Compound	System	Method	Remark	ε̄_d(maj) − E$_V$ of the V d level in the conduction band, majority spin [eV]	E$_{min}$(V d, majority spin, CB) − E$_{VBM}$ [eV]	top of the spin-majority V d-derived band in the CB, measured from the VBM [eV]	Occupation of the majority-spin V d level in the conduction band [%]	Share on V of the majority-spin V d level in the conduction band [%]
V-substituted Si (Fd-3m, dopant site fraction 3.12%, dopant density 1.5×10²¹ cm⁻³)	neutral dopants in a periodic supercell, undoped r2SCAN lattice parameters, without SOC	TASK on r2SCAN geometries	not checked against measurements; its carriers are neither clearly free nor bound; the valence band edge is ill-defined	1.35	1.06	2.08	0.0	58